Calculated properties

harmonic transition-state theory on optB88-vdW//rev-vdW-DF2 run on O atom transfer from adsorbed MoOI2 to the Si-terminated Mo5Si3(110) surface, leaving MoI2* (remark: the same calculation in rev-vdW-DF2 missed its lab check on barriers; the saddle has no imaginary mode on a rigid slab) finished: log₁₀ of the forward rate constant kf (s⁻¹) at 200 °C = 10.2, log₁₀ of the forward rate constant kf (s⁻¹) at 300 °C = 10.7, log₁₀ of the forward rate constant kf (s⁻¹) at 400 °C = 11.1, log10 kb (s⁻¹ per site, unit coverages) at 300 °C = 3.7